PtRhCuAl₃ (space group I4/mmm) by PET-OMAD-S (machine-learned potential) (remark: doubtful: it relaxed to a cell whose proportions differ from the given one's by over 8%) -> E_form -0.74 eV atom⁻¹
Ga₂TaBiO₈ (space group Cmmm) by LDA (remark: doubtful: it includes the strain energy of another functional's geometry) -> E_form -2.13 eV atom⁻¹
ordered ScP₀.₂₅As₀.₂₅Sb₀.₅ (space group P2/m) by WC (remark: doubtful: it includes the strain energy of another functional's geometry) -> E_form -1.22 eV atom⁻¹
MgZr2In (space group Fm-3m) by PBEsol -> E_form -0.11 eV atom⁻¹
BiGaSe₃ (space group R3m) by r2SCAN+D3(BJ) -> E_form -0.44 eV atom⁻¹
ordered Zn₂Si₀.₅Ge₀.₅O₄ (space group F-43m) by LDA (remark: doubtful: it includes the strain energy of another functional's geometry) -> E_form -2.05 eV atom⁻¹
NaAlPoTe (space group Ima2) by vdW-DF-C09 -> E_form -0.59 eV atom⁻¹
TaRuFeZn (space group F-43m) by r2SCAN -> E_form -0.12 eV atom⁻¹
V4AlC2P (space group P-6m2) by PET-OMAD-S (machine-learned potential) -> E_form -0.69 eV atom⁻¹
In5AlN6 (space group P-4m2) by revTPSS (remark: doubtful: it includes the strain energy of another functional's geometry) -> E_form -0.09 eV atom⁻¹
Cs₃FCl₂ (space group P-3m1) by SevenNet-0 (machine-learned potential) -> E_form -2.21 eV atom⁻¹
NiCuAl₂ (space group R3m) by HSE06 -> E_form -0.31 eV atom⁻¹
Cu2CdGeTe2Se2 (space group Fmm2) by HSE06 -> E_form -0.37 eV atom⁻¹
Pt2Cu2AsPS4 (space group Cm) by HSE06 -> E_form -0.53 eV atom⁻¹
Mg₃Pt₂PdGa₃ (space group P-62m) by PET-MAD-S 1.6 (machine-learned potential) -> E_form -0.70 eV atom⁻¹
ordered In₀.₂₅Ga₀.₅Al₀.₂₅Sb (space group R3m) by SCAN -> E_form -0.15 eV atom⁻¹